Within r2SCAN+D4, Cd3Se2Br2 [#26] is found to have a volume of 31.2 Å³ per atom.
Mn3SeS2 [#44] was studied in HSE06+D3, where its calculated band gap equals 3.09 eV.
PdCd6O8 [#225] was studied in DFT-r2SCAN, where its mean electron effective mass equals 0.23 electron masses.
TaGaZn2N4 [#121] (temperature: 300, grain: 20) was studied in Boltzmann equation in PBEsol, where its mean lattice thermal conductivity at 300 K by the Boltzmann equation in PBEsol equals 45.54 W/(m K) and its lattice thermal conductivity in PBEsol at 300 K in grains of 20 nm equals 7.80 W/(m K).